With r²SCAN, we obtain for neutral aluminum on the arsenic site (site 6 of 6) in Al2GaAs3 (space group Pm) (24 atoms/cell) an average nearest-neighbor outward relaxation at the defect site of 0.083 Å and a maximum displacement of a host atom from its unrelaxed position of 0.134 Å.

Calculations on a neutral I interstitial in Ca2AsI (space group R-3m) (28-atom cell) with DD-r²SCANH yield a calculated energy separation between the highest filled and lowest empty states of 1.649 eV, a total magnetic moment per cell of 1 μB and a max. atomic spin moment m_s of 0.507 μB.

With GGA-PBEsol, we obtain for NiPd2CoFe4 (space group I4/mmm) a lattice parameter a of 5.153 Å, a c-axis length of 7.263 Å, a mass per unit volume of 9.539 g/cm^3, a mean distance to the closest neighbouring atom of 2.572 Å and a mean Fe–neighbor distance (12 nearest neighbors) of 2.574 Å.

With HSE06, we obtain for Ge substituting for Si (4-fold site) in La2Pt4InSi3 (space group C222) (1 in 9) (remark: doubtful: it includes the strain energy of another functional's geometry) a ΔE_sub of -0.09 eV.

With r²SCAN, we obtain for Sc5YC2 (space group C2/m) a V/N of 20.5 A^3/atom.

With r²SCAN, we obtain for a neutral scandium monovacancy in ZrSc2S3 (space group P63/mmc) (36 atoms/cell) a density of states within about 0.4 eV of the Fermi energy of 0.434 states/eV per atom.

With r²SCAN, we obtain for a zinc dopant on an indium site (site 2 of 2) in InBi3O6 (space group R-3) (sublattice concentration 1/4) a calculated largest spacing between adjacent energy levels near the Fermi level of 2.509 eV and a calculated energy separation between the highest filled and lowest empty states of 0.000 eV.

With r²SCAN+rVV10, we obtain for a chlorine dopant on an oxygen site (site 3 of 3) in LaO2 (space group P-1) (sublattice concentration 1/18) a ΔE_sub of -0.93 eV.